Computed values

formula; symmetry; case; theory; remark; enthalpy difference with respect to the P4̄m2 structure [meV/atom]
M-type LuTaO₄; -; at 5 gigapascals; GGA-PBE; -; -170.6
ScTaO4; P2/c; at 10 GPa; RPBE; doubtful: it includes the strain energy of another functional's geometry; -107.3